Simulation summary

We ran r²SCAN on ZrSn5N8 (R-3m) (remark: doubtful: two programs disagree under PBEsol) and found that its E_f is -0.18 eV per atom.
When hexagonal Pd₅Fe (P6̄2m) is calculated with HSE06, the E_f is -0.26 eV per atom.
We ran MACE-MPA-0+D3(BJ) (machine-learned potential) on monoclinic Te₄O₄Se₃S (Cm) and found that its E_f is -0.55 eV per atom.
When Zn2SSe (I-42d) is calculated with r2SCAN+D4, the E_f is -0.94 eV per atom.
We ran r²SCAN on monoclinic Pd₃CoFe₂ (P2/m) and found that its E_f is -0.09 eV per atom.
When D1a Ni₄W is calculated with HSE06, the E_f is 0.06 eV per atom.
We ran LDA on Cs2Zn2AsP (C2/m) and found that its E_f is -0.44 eV per atom.
When InAl4P5 (Imm2) is calculated with PET-OMat-S (machine-learned potential), the E_f is -0.54 eV per atom.
When Ni2Ag3 (R-3m) is calculated with rev-vdW-DF2 (remark: doubtful: it includes the strain energy of another functional's geometry), the E_f is 0.22 eV per atom.
When triclinic ZrSnSiGeO₇ (P1) is calculated with r2SCAN+rVV10 (remark: doubtful: it includes the strain energy of another functional's geometry), the E_f is -2.60 eV per atom.
We ran HSE06 on orthorhombic W₅Ti₃ (Cmmm) and found that its E_f is 0.09 eV per atom.
We ran GGA-PBEsol on tetragonal GaTiZr₄ (P4/mmm) and found that its E_f is -0.16 eV per atom.
When Cd3WN4 (I-42m) is calculated with r²SCAN, the E_f is -0.10 eV per atom.
When KAuSeS (Pmc21) is calculated with r2SCAN+D3(BJ) (remark: doubtful: it includes the strain energy of another functional's geometry), the E_f is -0.71 eV per atom.
We ran vdW-DF-C09 on triclinic ordered AlP₀.₄Sb₀.₄As₀.₂ (P1) and found that its E_f is -0.37 eV per atom.
When chalcopyrite lithium indium sulfide is calculated with PET-OMat-S (machine-learned potential), the E_f is -0.96 eV per atom.
We ran optB88-vdW on cubic Ni₄PdW (F4̄3m) and found that its E_f is -0.07 eV per atom.
We ran SevenNet-0 (machine-learned potential) on tetragonal MoTiZr₂N₄ (I4/mmm) and found that its E_f is -1.29 eV per atom.
We ran HSE06 on monoclinic Cd₃ZnMg₂Se₃Te₃ (Cm) and found that its E_f is -0.83 eV per atom.
We ran LDA on TlPbBr3 (R3c) and found that its E_f is -1.05 eV per atom.
We ran r²SCAN on monoclinic SnTi₂ZrS₈ (P2/m) (remark: doubtful: it includes the strain energy of another functional's geometry) and found that its E_f is -1.28 eV per atom.
We ran vdW-DF-cx on monoclinic ordered SrMg₀.₅Cd₁.₅InSn (C2) (remark: doubtful: it includes the strain energy of another functional's geometry) and found that its E_f is -0.39 eV per atom.
We ran r²SCAN on monoclinic Ga₆AsP₂Sb₃ (C2/m) and found that its E_f is 0.01 eV per atom.
We ran HSE06 on orthorhombic PtRhRuV (Pmmm) and found that its E_f is -0.47 eV per atom.
We ran r2SCAN+rVV10 on LaNaS2 (R3m) (remark: doubtful: it includes the strain energy of another functional's geometry) and found that its E_f is -2.12 eV per atom.
Experiment gives GaAs (F-43m) a formation enthalpy of -71 kJ/mol (298 K). When SC16 gallium(III) arsenide is calculated with N12, the E_f is -0.19 eV per atom.
We ran rVV10 on trigonal TaSnTiS₆ (P3m1) and found that its E_f is -0.99 eV per atom.
We ran r2SCAN+D3(BJ) on monoclinic CdBaB₂O₅ (C2) and found that its E_f is -2.54 eV per atom.
We ran GGA-PBEsol on CaSrSi (F-43m) and found that its E_f is -0.39 eV per atom.
When monoclinic CdAu₂GeS₃Se (Cm) is calculated with r²SCAN, the E_f is -0.29 eV per atom.
We ran PET-OMat-S (machine-learned potential) on tetragonal SnZnAgNaS₄ (I4̄) and found that its E_f is -0.60 eV per atom.
When tetragonal PbSr₄Te₅ (I4/m) is calculated with r2SCAN+rVV10 (remark: doubtful: it includes the strain energy of another functional's geometry), the E_f is -1.72 eV per atom.